Simulation summary

AlN(0001), with three F for every four top Al atoms, surface Al atom (bonded to 3 N, and to O of the adsorbate; 1.7 Å below the adsorbate-free surface's top heavy atom) beside intact adsorbed MeOH, coverage 1.00 per nm² / r2SCAN ΔSCF on r2SCAN+rVV10 geometries (remark: its lab check passed, but had no case like this; the slab has an unscreened polarization field; a bond of the surface opens) / final-state (screening) contribution to the Al 2p3/2 binding energy shift from the substrate line: 0.28 eV